{"compound": "YZnGa5", "space_group": "P4/mmm", "system": "neutral Ga vacancy (11-fold site), 28-atom cell", "method": "r2SCAN", "mean outward shift of the defect site's first shell of neighbours [Å]": -0.060, "largest shift of a host atom [Å]": 0.161}
{"compound": "HC2N3", "space_group": "Cmc21", "system": "(110) surface, 7.7 Å film", "method": "r2SCAN", "surface energy [J/m²]": 0.32}
{"compound": "RuO3", "space_group": "P6322", "system": "(11-20) surface, 11.8 Å film", "method": "r2SCAN", "density of states within about 0.2 eV of the Fermi level [states/eV per atom]": 0.451}
{"compound": "TaV2Ga", "space_group": "P4/mmm, tetragonal", "system": "tin atom occupying a gallium lattice site, 25% Sn doping", "method": "r2SCAN", "lattice constant a [Å]": 3.230, "lattice constant c [Å]": 5.814, "mean distance from the doped site to its 14 nearest neighbours [Å]": 2.906, "change in volume per atom [%]": 2.850}
{"compound": "GeTe2", "system": "slab cut parallel to the (001) plane, thickness ≈ 12 Å", "method": "vdW-DF2", "remark": "doubtful: the gap is so narrow that the bands may be crossed or inverted", "calculated band gap [eV]": 0.05}
{"compound": "MgPb2SnTe4", "space_group": "P2/m, monoclinic", "system": "neutral lead vacancy (site 2 of 2), 32-atom supercell, elemental reference states", "method": "TM", "remark": "doubtful: it includes the strain energy of another functional's geometry", "formation energy [eV]": 1.21}
{"compound": "Pb2HfSnO6", "space_group": "R3, rhombohedral", "method": "HSE06", "calculated widest gap near the Fermi level [eV]": 4.161, "calculated gap between filled and empty levels [eV]": 4.161}
{"compound": "NpAs2", "space_group": "P4/nmm, tetragonal", "system": "(100) surface, 5.9 Å thick film", "method": "PBEsol", "calculated band gap [eV]": 0.00}
{"compound": "Ti2VC", "space_group": "P63/mmc, hexagonal", "method": "r2SCAN+rVV10", "formation energy [eV per atom]": -0.40}
{"compound": "LaRuIrGa2", "space_group": "I-4m2", "system": "(100) surface, 6.5 Å film", "method": "r2SCAN", "work function [eV]": 4.07}
{"compound": "SrRhGe2Si", "space_group": "I4mm, tetragonal", "system": "neutral rhodium interstitial, 25-atom supercell", "method": "r2SCAN+D3(BJ)", "density of states within about 0.4 eV of the Fermi level [states/eV per atom]": 0.385}
{"compound": "Mg2SeTe", "space_group": "P3m1, trigonal", "system": "(11-20) surface, 13.2 Å thick film", "method": "PBEsol", "surface energy [J/m²]": 0.35}